Calculated properties

Calculations on In3AsSb2 in Imm2 (+1.5% uniaxial strain along [100], other dimensions held) with GGA-PBE yield a wavenumber of the lowest-lying optical phonon at the Brillouin zone centre (negative if imaginary) of 40.68 cm-1.